With HSE06-D3(BJ)//r²SCAN+rVV10, we obtain for the reaction O-BCl2* + NH3 → O-BCl(NH2)* + HCl (co-reactant's ligand exchange; following O-H* + BCl3 → O-BCl2* + HCl; the grafted B is bonded to one O of the surface) on hydroxylated (101) surface of α-cristobalite SiO2, 4.9 OH nm⁻², all single silanols (A = 1.63 nm² per surface cell) (remark: not checked against measurements) an adsorption energy before reaction (negative if bound) of -1.59 eV and a reaction energy (from the separated reactants to the separated products, at the best site found) of -0.48 eV.
With HSE06-D3(BJ)//r²SCAN+rVV10, we obtain for the reaction Ge2H6(g) → Ge2H5* + H* (dissociative adsorption) at the two atoms of one dimer (bare Si and bare Si) on otherwise Cl-covered Si(001)-2×1 (2.36 nm² cell) (remark: not checked against measurements) an adsorption energy before reaction (negative if bound) of -0.95 eV and a reaction energy (from the separated reactants to the product) of -2.89 eV.